First-principles data

[PET-OMat-S (machine-learned potential)] SnS, sheet: average two-dimensional elastic modulus E2D = 24.50 N/m
[DFT (LDA)] ordered Hg0.5Zn0.5Se in P3m1, +0.8% (10-10) biaxial strain: energy difference ΔE with respect to the unstrained lattice = 0.897 meV atom⁻¹, average in-plane stress (tensile positive) = 0.728 GPa
[DFT-PBEsol] Hf2GeSiO8 in Pm: mean bond length between the Hf site and its 6 nearest neighbours = 2.051 Å
[WC] Cu3Al in P63/mmc: N(E) within ~0.2 eV of EF = 0.303 states/eV per atom
[PBE+U] Na6Ti2CrF18 in P321: maximum site-projected spin moment = 2.000 μB
[PET-OMat-S (machine-learned potential)] ScZrRu3Ni3 in P-4m2, ε_[110] = +0.8%, uniaxial: energy difference ΔE with respect to the unstrained lattice = 0.491 meV atom⁻¹, uniaxial stress (tension positive) = 1.390 GPa
[DFT-PBEsol] ZrGeSiO6 in P2 (remark: doubtful: it includes the strain energy of another functional's geometry): formation energy from the elements = -2.5 eV per atom
[DFT-PBEsol] IrNiRuSi6 in Imm2: mean atomic volume = 14 Å3/atom
[DFT-r2SCAN] Sn2ZnO3 in C2/m, +1% biaxial strain in the (001) plane: theoretical band gap = 1.6 eV
[r²SCAN+rVV10] MoSSe, sheet, +1.5% uniaxial strain in its plane, at right angles to a shortest lattice vector (remark: doubtful): EA = 4.5 eV
[PET-MAD-S 1.6+D3(BJ) (machine-learned potential)] ordered Hg0.25Zn0.75Se0.5Te0.5 in Pmm2, ε_[100] = +1.5%, uniaxial (remark: without LO-TO splitting): highest Γ-point phonon frequency = 213 cm⁻¹
[DFT-r2SCAN] RhCd in P63/mmc: N(E) within ~0.2 eV of EF = 0.660 states/eV per atom, average Fermi velocity = 5.556 10⁵ m/s